DFT results

* trigonal Al3Ni2 (P-3m1, No. 164), B_i, another low-energy configuration, substitutional B on the Ni sublattice with the ejected Ni left off-lattice, B with 8 Al and 3 Ni neighbors and 0.23 Å from the closest Ni site of the perfect crystal: r²SCAN shortest B-Al interatomic distance 2.30 Å, shortest B-Ni interatomic distance 2.44 Å
* hexagonal AlTi2N (P63/mmc, No. 194), bound B–vacancy pair, with the vacancy on the Al site,, 6 Al and 6 Ti around the boron atom: r²SCAN shortest B-Al interatomic distance 2.62 Å, shortest B-Ti interatomic distance 2.64 Å, B offset from the closest perfect-lattice Al position (a vacancy) 0.40 Å